Simulation summary

crystal  space group  system  method  result  observed
BaS2 (barium disulfide)  Cmmm, #65  -  r2SCAN+D3(BJ)  density 3.851 g/cm³; mean distance to the nearest neighbour 2.484 Å; lattice constant a 4.329 Å; lattice constant b 9.508 Å; lattice constant c 4.220 Å; shortest distance from Ba to another atom 3.204 Å  BaS2 (YbS2 type, C2/c): density = 3.84 g/cm³ (single crystal, X-ray density, X-ray diffraction)
wurtzite CdSe  P63mc  -  PBEsol  density 5.624 g/cm³; mean distance to the nearest neighbour 2.636 Å; lattice constant a 4.308 Å; lattice constant c 7.032 Å; mean distance from the Cd site to its 4 nearest neighbours 2.638 Å  density = 5684 kg/m³ (hexagonal, single crystal, 298 K), a = 6.05 Å
ErNbO2  R-3m  -  PBEsol  density 10.32 g/cm³; mean distance to the nearest neighbour 2.260 Å; lattice constant a 3.236 Å; lattice constant c 15.55 Å; mean distance from the Er site to its 6 nearest neighbours 2.303 Å  -
C2HfTi  P4/mmm, #123  -  PBE  density 9.060 g/cm³; mean distance to the nearest neighbour 2.250 Å; lattice constant a 3.193 Å; lattice constant c 4.500 Å; mean distance from the Ti site to its 6 nearest neighbours 2.255 Å  -
C2CoMnO6  R-3, #148  -  PBEsol  density 4.097 g/cm³; mean distance to the nearest neighbour 1.456 Å; lattice constant a 4.676 Å; lattice constant c 15.02 Å; mean distance from the Co site to its 6 nearest neighbours 2.086 Å  -
O4VW  I-4m2, #119  started as F222  PBE  density 6.778 g/cm³; mean distance to the nearest neighbour 1.966 Å; lattice constant a 3.912 Å; lattice constant c 9.566 Å; shortest distance from W to another atom 1.947 Å  -
In2Te5 (diindium pentatelluride)  I4/m, #87  -  PBE  density 5.573 g/cm³; mean distance to the nearest neighbour 2.890 Å; lattice constant a 8.313 Å; lattice constant c 7.482 Å; mean distance from the In site to its 4 nearest neighbours 2.863 Å  -
InS (indium monosulfide)  Fm-3m, #225  -  PBEsol  density 5.596 g/cm³; mean distance to the nearest neighbour 2.793 Å; lattice constant a 5.586 Å; mean distance from the S site to its 6 nearest neighbours 2.793 Å  InS (orthorhombic, Pnnm): density = 5.2 g/cm³ (298 K)
BaCaO6Zr2  P4/mmm, #123  -  PBE  density 5.183 g/cm³; mean distance to the nearest neighbour 2.247 Å; lattice constant a 4.180 Å; lattice constant c 8.357 Å; shortest distance from Zr to another atom 2.042 Å  -
AsIn2P  P-4m2, #115  -  PBE  density 4.974 g/cm³; mean distance to the nearest neighbour 2.615 Å; lattice constant a 4.293 Å; lattice constant c 6.078 Å; mean distance from the In site to its 4 nearest neighbours 2.630 Å  -
Pb2TiRuO6  P4/mmm  -  PBE  density 8.751 g/cm³; mean distance to the nearest neighbour 2.135 Å; lattice constant a 3.955 Å; lattice constant c 7.997 Å; mean distance from the Pb site to its 12 nearest neighbours 2.807 Å  -
B2 LaMg  Pm-3m  -  r2SCAN  density 4.323 g/cm³; mean distance to the nearest neighbour 3.440 Å; lattice constant a 3.973 Å; mean distance from the Mg site to its 8 nearest neighbours 3.440 Å  a = 3.97 Å (CsCl type)